Calculated properties

Crystal  Space group  System  Method  Remark  Result
the gas-phase dissociative electron attachment e⁻ + WCl5(NEt2) → WCl4(NEt2)⁻ + Cl  -  -  PBE0-D3(BJ)//ωB97X-D3(BJ)  not checked against measurements  0 K thermochemical threshold energy -0.54 eV
tetragonal MgF2  -  gold interstitial  r2SCAN  the spin is unsure; a lower state may be missing; the guest may have taken a host atom's site  number of unpaired electrons in the +3 charge state 0.0; number of unpaired electrons in the +2 charge state 1; μ_Au in the PAW sphere at defect charge state q = +2 0.65 μ_B
hydrated OH⁻ cleaving the Ge-Ge bond of Ge(OGeH3)(GeH3)2-GeH3, a cluster model of Ge under its native oxide  -  3 further explicit waters, etchant at 1 mol/L, direct path with no adduct  r²SCAN-D4/SMD//B3LYP-D4  this method missed its lab check; the change with temperature is unreliable; ωB97M-V's barriers for Ge and SiGe are far above those from measured etch rates  log₁₀(k_TST/s⁻¹) per bond (80 °C, [etchant] = 1 M) -0.2
Mo3Si  No. 223  vacancy-mediated vanadium diffusion, on Mo's site, paired with a vacancy of Mo  RPBE on r²SCAN geometries  not checked against measurements; activation energies built on it missed their lab check  activation energy for migration in three dimensions 2.76 eV; E_saddle,max (solute hops) − E_min (solute–vacancy pair) 2.76 eV